DFT results

rev-vdW-DF2 on r2SCAN+rVV10 geometries predicts that the reaction Te-O + NH3 → Te-NH2 + H-O of one molecule with one Te-O bond in TeO2 in non-crystalline form (at one 1.84 Å bond picked for a low transition state, with the attacked Te bonded to 4 O, and the leaving O to 1 Te) (remark: not checked against measurements; a learned potential made the glass) has an energy of the molecule beside the bond before it reacts (relative to the free gas and the empty glass) of 0.30 eV.